Computed values

Q: What does PBEsol+SOC give for Mn2CoSn3 (Cmmm)?
A: The largest orbital moment on one atom, in size is 0.061 μB.

Task: estimate the r²SCAN+SOC result for NiF3 (Pm-3m) (on the lattice of TiF3).
Answer: largest orbital moment on one atom, in size 0.104 μB